First-principles data

## NiSi (Pnma, no. 62), N interstitial, in equilibrium with NH₃ and H₂ at 1 bar each, compound phases excluded
PBEsol on rescaled r2SCAN geometries results
remark: not checked against measurements
common logarithm of the equilibrium N-to-host atom ratio in solid solution at 100 °C: -35.2
common logarithm of the equilibrium N-to-host atom ratio in solid solution at 400 °C: -19.1
common logarithm of the equilibrium N-to-host atom ratio in solid solution at 800 °C: -11.5

## AlTi (P4/mmm, no. 123), N interstitial, in equilibrium with NH₃ and H₂ at 1 bar each, compound phases excluded
r²SCAN results
remark: not checked against measurements; run without spin, though r2SCAN would give the crystal moments; beyond the dilute limit, so only a formal value
common logarithm of the equilibrium N-to-host atom ratio in solid solution at 100 °C: 23.0
common logarithm of the equilibrium N-to-host atom ratio in solid solution at 400 °C: 13.2
common logarithm of the equilibrium N-to-host atom ratio in solid solution at 800 °C: 8.8

## Co (Fm-3m), N trapped at a vacancy, ferromagnetic, vacancies in equilibrium, under 1 bar of N2, if no compound forms
RPBE results
remark: not checked against measurements
common logarithm of the equilibrium N-to-host atom ratio in solid solution at 100 °C: -30.7
common logarithm of the equilibrium N-to-host atom ratio in solid solution at 400 °C: -18.7
common logarithm of the equilibrium N-to-host atom ratio in solid solution at 800 °C: -13.0

## Ni (Fm3̄m, no. 225), N interstitial, ferromagnetic host, exposed to NH₃ and H₂ at 1 bar each, provided no compound precipitates
r2SCAN on rescaled RPBE geometries results
remark: the same calculation in RPBE missed its lab check on heats of solution; this functional tends to overestimate metals' moments
common logarithm of the equilibrium N-to-host atom ratio in solid solution at 100 °C: -23.2
common logarithm of the equilibrium N-to-host atom ratio in solid solution at 400 °C: -12.3
common logarithm of the equilibrium N-to-host atom ratio in solid solution at 800 °C: -7.1

## ScAl₃ (Pm3̄m, no. 221), N interstitial, in equilibrium with N₂ at 1 bar, compound phases excluded
PBEsol on rescaled r2SCAN geometries results
remark: not checked against measurements; beyond the dilute limit, so only a formal value
common logarithm of the equilibrium N-to-host atom ratio in solid solution at 100 °C: 5.4
common logarithm of the equilibrium N-to-host atom ratio in solid solution at 400 °C: 1.0
common logarithm of the equilibrium N-to-host atom ratio in solid solution at 800 °C: -1.0

## Pd (Fm-3m), N trapped at a vacancy, vacancies in equilibrium, under 1 bar each of NH3 and H2, if no compound forms
RPBE on rescaled r2SCAN geometries results
remark: not checked against measurements; run without spin, though r2SCAN would give the crystal moments
common logarithm of the equilibrium N-to-host atom ratio in solid solution at 100 °C: -36.5
common logarithm of the equilibrium N-to-host atom ratio in solid solution at 400 °C: -19.3
common logarithm of the equilibrium N-to-host atom ratio in solid solution at 800 °C: -11.1

## Ru (P63/mmc), N trapped at a vacancy, vacancies in equilibrium, under 1 bar each of NH3 and H2, if no compound forms
PBEsol on rescaled r2SCAN geometries results
remark: not checked against measurements
common logarithm of the equilibrium N-to-host atom ratio in solid solution at 100 °C: -55.8
common logarithm of the equilibrium N-to-host atom ratio in solid solution at 400 °C: -30.2
common logarithm of the equilibrium N-to-host atom ratio in solid solution at 800 °C: -18.1